Simulation summary

| formula | system | functional | remark | core-level N 1s binding-energy shift (relative to N bonded to 2 C and Zr in gaseous Zr(NEtMe)4) [eV] |
|---|---|---|---|---|
| dried amorphous SiO₂ surface with strained, exposed Si and a free OH density of 1.4 nm⁻² | N atom (bonded to 2 C and Zr; one of 3 alike) of intact adsorbed Zr(NEtMe)4, adsorbate coverage of 0.69 per nm² | PBEsol ΔSCF on r2SCAN+rVV10 geometries | not checked against measurements; one small patch, and a learned potential made the glass; the surface is metastable, as it has a lower form; at best metastable, as a reacted form is lower | 0.56 |